Computed values

| formula | system | method | remark | result |
|---|---|---|---|---|
| amorphous multicomponent oxide with In, Ga and Zn cations in a mole ratio of 10:1:1 | In atom (bonded to 6 O; 3.71 Å from the defect) at an O vacancy (charge +2; the missing O was bonded to 3 In; nearest metals In at 2.1 Å, In at 2.3 Å, In at 2.5 Å, In at 2.9 Å and In at 3.4 Å) | r2SCAN | not checked against measurements; a learned potential made the glass; without the cell's charged background, about 0.2 eV higher per unit of positive charge; with the core hole its sign may differ | In 1s BE shift (initial state only) vs. mean In BE of the defect-free film -0.21 eV; In 1s binding energy shift in the initial-state approximation, relative to the same atom without the defect 0.15 eV |
| SiH₃F(ads) → SiH₂F(ads) + H(ads) on the Ir(211) surface | - | RPBE//rev-vdW-DF2 | it probably has a faster way to split; no saddle was found on the path; the reactant is unbound in this method, so this means little | activation energy along the proposed path, from the adsorbed reactant 0.02 eV |
| amorphous SiO2 with 4.1 OH per nm² | (cyclopentadienyl)tris(dimethylamido)hafnium adsorbed on a full inhibitor layer of pivalic acid (bound by tBuCOOH + OH* → C5H9O2* + H2O; 2.8 per nm²), less one molecule per cell,, 1.45 nm² cell, gas at 10 Pa | transition-state theory on ωB97M-V//r2SCAN+rVV10 | not checked against measurements; one patch of a glass that a learned potential made; the slab has a lower form; with estimated vibrations | base-10 logarithm of the equilibrium fractional coverage of the intact adsorbate at 250 °C, without reactions -5.1 |
| reaction Mo(N(CH3)2)4(g) + 2 CH3CH(CH3)OH(g) → Mo(s) + 2 CH3C(CH3)O(g) + 4 HN(CH3)2(g) | - | CCSD(T) with measured sublimation enthalpies | - | reaction enthalpy at 298 K -0.86 eV |